First-principles data

amorphous InGaZnO₄ quenched at 270 K/ps, O atom (bonded to 3 In and 1 Zn; 2.96 Å from the defect) at an O vacancy holding two H (charge +2; as one H on metal and a hydroxyl; the missing O was bonded to 2 In and 1 Ga; nearest metals Ga at 1.8 Å, In at 2.4 Å, Zn at 2.9 Å, In at 3.0 Å and In at 3.7 Å)
functional: r²SCAN
remark: such values missed their lab check; a learned potential made the glass
oxygen-17 quadrupolar coupling C_Q: 2.28 MHz
EFG asymmetry parameter η: 0.64